| compound | space group | case | method | remark | result |
|---|---|---|---|---|---|
| monoclinic HfO2 | P21/c | Sc on Hf's site next to Si on Hf's site, charge -2, spin 1/2, about C1 symmetry, nucleus: O with 3 Hf at 2.07 to 2.13 Å, 2.8 Å from the atom with the most spin | DD-PBE0 on HSE06 geometries | - | isotropic ¹⁷O hyperfine coupling a -42.1 MHz; axial ¹⁷O hyperfine coupling b (A∥ = a + 2b) -4.21 MHz; quadrupole coupling eQVzz/h of ¹⁷O 0.99 MHz; net spin on the atom (in its Voronoi cell) 0.049 electrons |
| sinoite (disilicon dinitride oxide) | - | Al_Si-B_Si complex, charge +1, spin 3/2, about C1 symmetry, nucleus: O with 2 Si at 1.60 to 1.64 Å, 4.62 Å from the atom with the most spin | DD-PBE0 on HSE06 geometries | - | isotropic ¹⁷O hyperfine coupling a -4.22 MHz; axial ¹⁷O hyperfine coupling b (A∥ = a + 2b) -1.65 MHz; quadrupole coupling eQVzz/h of ¹⁷O -5.17 MHz; net spin on the atom (in its Voronoi cell) 0.025 electrons |
| alpha-Al2O3 | R-3c | Cl on O's site next to Mg on Al's site, charge +1, spin 1/2, about C1 symmetry, nucleus: O with 4 Al at 1.89 to 2.08 Å, 2.37 Å from the atom with the most spin | DD-PBE0 on HSE06 geometries | this charge is never the stable one | isotropic ¹⁷O hyperfine coupling a -37.9 MHz; axial ¹⁷O hyperfine coupling b (A∥ = a + 2b) -38.8 MHz; quadrupole coupling eQVzz/h of ¹⁷O -2.05 MHz; net spin on the atom (in its Voronoi cell) 0.224 electrons |
| monoclinic zirconia | - | Tc_Zr, charge +1, spin 1, about C1 symmetry, nucleus: O with 1 Tc at 2.13 Å, 3 Zr at 2.20 to 2.31 Å and 1 O at 2.42 Å, 2.13 Å from the atom with the most spin | HSE06 | - | isotropic ¹⁷O hyperfine coupling a 1.82 MHz; axial ¹⁷O hyperfine coupling b (A∥ = a + 2b) 3.44 MHz; quadrupole coupling eQVzz/h of ¹⁷O -4.31 MHz; field-gradient asymmetry η 0.17; net spin on the atom (in its Voronoi cell) -0.003 electrons; net s spin on the atom (in its PAW sphere) -0.001 electrons |
| alpha-quartz silica | No. 154 | As_Si-Zr_Si complex, charge 0, spin 1/2, about C1 symmetry, nucleus: O with 1 Si at 1.63 Å, 1 As at 1.86 Å and 1 Zr at 2.84 Å, 1.86 Å from the atom with the most spin | DD-PBE0 on HSE06 geometries | this charge is never the stable one | isotropic ¹⁷O hyperfine coupling a -137 MHz; axial ¹⁷O hyperfine coupling b (A∥ = a + 2b) -39.3 MHz; quadrupole coupling eQVzz/h of ¹⁷O -5.95 MHz; net spin on the atom (in its Voronoi cell) 0.227 electrons |
| rutile tin dioxide | No. 136 | Hg_Sn, charge +1, spin 1/2, about C2h symmetry, nucleus: O with 1 Hg at 2.05 Å and 2 Sn at 2.09 to 2.13 Å, 2.65 Å from the atom with the most spin, mean of 2 alike | HSE06 | - | isotropic ¹⁷O hyperfine coupling a -7.39 MHz; axial ¹⁷O hyperfine coupling b (A∥ = a + 2b) -8.01 MHz; net spin on the atom (in its Voronoi cell) 0.044 electrons; net s spin on the atom (in its PAW sphere) 0.001 electrons; net p spin on the atom (in its PAW sphere) 0.040 electrons |
| anatase titanium dioxide | No. 141 | vanadium dopant on a Ti site, charge 0, spin 1/2, about Cs symmetry, nucleus: O with 2 Ti at 1.91 to 1.97 Å and 1 V at 1.95 Å, 1.95 Å from the atom with the most spin, mean of 2 alike | HSE06 | - | isotropic ¹⁷O hyperfine coupling a 2.17 MHz; axial ¹⁷O hyperfine coupling b (A∥ = a + 2b) -3.65 MHz; quadrupole coupling eQVzz/h of ¹⁷O -1.86 MHz; field-gradient asymmetry η 0.36; net spin on the atom (in its Voronoi cell) 0.016 electrons; net p spin on the atom (in its PAW sphere) 0.004 electrons |
| ordered Hf₀.₅Zr₀.₅O₂ | No. 7 | Al_Hf-Y_Zr complex, polar orthorhombic phase, Hf and Zr in alternate (001) planes, charge -1, spin 1/2, about C1 symmetry, nucleus: O with 2 Hf at 2.02 to 2.22 Å and 1 Zr at 2.18 Å, 2.59 Å from the atom with the most spin | PBEsol on HSE06 geometries | this charge is never the stable one | isotropic ¹⁷O hyperfine coupling a -10.6 MHz; axial ¹⁷O hyperfine coupling b (A∥ = a + 2b) -17.8 MHz; quadrupole coupling eQVzz/h of ¹⁷O 1.64 MHz; net spin on the atom (in its Voronoi cell) 0.113 electrons |
| tetragonal strontium titanate | No. 140 | Mn_Ti, charge 0, spin 3/2, about C1 symmetry, nucleus: O with 1 Mn at 1.94 Å, 1 Ti at 1.94 Å and 3 Sr at 2.67 to 2.78 Å, 1.94 Å from the atom with the most spin | PBEsol on HSE06 geometries | some of the distortion may be the host's own; its structure isn't quite that of the measured centre | isotropic ¹⁷O hyperfine coupling a 0.55 MHz; axial ¹⁷O hyperfine coupling b (A∥ = a + 2b) 1.89 MHz; quadrupole coupling eQVzz/h of ¹⁷O -3.32 MHz; net spin on the atom (in its Voronoi cell) 0.030 electrons |
| HfSiO4 | I41/amd | Y on Hf's site next to a vacancy of O, charge 0, spin 1/2, about Cs symmetry, nucleus: O with 1 Si at 1.62 Å and 2 Hf at 2.22 to 2.24 Å, 1.62 Å from the atom with the most spin | DD-PBE0 on HSE06 geometries | this charge is never the stable one | isotropic ¹⁷O hyperfine coupling a -57.6 MHz; axial ¹⁷O hyperfine coupling b (A∥ = a + 2b) -14.2 MHz; quadrupole coupling eQVzz/h of ¹⁷O 3.66 MHz; net spin on the atom (in its Voronoi cell) 0.088 electrons |
| β-gallium oxide | No. 12 | Fe_Ga-Li_Ga complex, charge +1, spin 3, on the Ga site with 4 O at a mean 1.84 Å and the Ga site with 6 O at a mean 2.00 Å, about C1 symmetry, nucleus: O with 1 Fe at 1.71 Å, 1 Li at 1.96 Å and 1 Ga at 2.04 Å, 1.71 Å from the atom with the most spin | HSE06 | - | isotropic ¹⁷O hyperfine coupling a -5.26 MHz; axial ¹⁷O hyperfine coupling b (A∥ = a + 2b) 7.50 MHz; quadrupole coupling eQVzz/h of ¹⁷O -7.14 MHz; field-gradient asymmetry η 0.38; net spin on the atom (in its Voronoi cell) 0.096 electrons; net s spin on the atom (in its PAW sphere) 0.004 electrons |
| cubic yttrium oxide | No. 206 | Zr_Y, charge 0, spin 1/2, on the Y site with 6 O at a mean 2.28 Å, about C3 symmetry, nucleus: O with 1 Zr at 2.25 Å and 3 Y at 2.29 to 2.33 Å, 2.25 Å from the atom with the most spin, mean of 3 alike | PBEsol on HSE06 geometries | - | isotropic ¹⁷O hyperfine coupling a -4.26 MHz; axial ¹⁷O hyperfine coupling b (A∥ = a + 2b) -1.40 MHz; quadrupole coupling eQVzz/h of ¹⁷O -1.02 MHz; net spin on the atom (in its Voronoi cell) 0.017 electrons |
| monoclinic IGZO | No. 10 | V_O, Ga and Zn ordered in rows, charge +1, spin 1/2, on the O site with 3 In and 1 Zn at a mean 2.12 Å, about Cs symmetry, nucleus: O with 1 Ga at 1.99 Å and 3 In at 2.18 to 2.23 Å, 2.18 Å from the atom with the most spin, mean of 2 alike | HSE06 | this charge is never the stable one | isotropic ¹⁷O hyperfine coupling a -67.0 MHz; axial ¹⁷O hyperfine coupling b (A∥ = a + 2b) -8.55 MHz; quadrupole coupling eQVzz/h of ¹⁷O -1.64 MHz; field-gradient asymmetry η 0.52; net spin on the atom (in its Voronoi cell) 0.058 electrons; net s spin on the atom (in its PAW sphere) 0.007 electrons |
| hexagonal lanthanum oxide | - | Fe_La, charge 0, spin 5/2, about C3v symmetry, nucleus: O with 5 La at 2.41 to 2.82 Å, 3.53 Å from the atom with the most spin, mean of 3 alike | r2SCAN on HSE06 geometries | in a test radical the isotropic part was over 25% off the all-electron value | isotropic ¹⁷O hyperfine coupling a -0.09 MHz; axial ¹⁷O hyperfine coupling b (A∥ = a + 2b) -0.29 MHz |
| MgO | Fm-3m | Al on Mg's site next to Sc on Mg's site, charge +1, spin 1/2, about C2v symmetry, nucleus: O with 6 Mg at 2.07 to 2.11 Å, 4.73 Å from the atom with the most spin, mean of 2 alike | r2SCAN on HSE06 geometries | in a test radical the isotropic part was over 25% off the all-electron value | isotropic ¹⁷O hyperfine coupling a -10.0 MHz; axial ¹⁷O hyperfine coupling b (A∥ = a + 2b) -0.18 MHz |
| rutile germanium dioxide | - | As_Ge-V_Ge complex, charge -2, spin 1/2, about C1 symmetry, nucleus: O with 3 Ge at 1.87 to 1.91 Å, 2.67 Å from the atom with the most spin | PBEsol on HSE06 geometries | - | isotropic ¹⁷O hyperfine coupling a 0.12 MHz; axial ¹⁷O hyperfine coupling b (A∥ = a + 2b) -4.92 MHz; quadrupole coupling eQVzz/h of ¹⁷O 7.05 MHz; net spin on the atom (in its Voronoi cell) 0.028 electrons |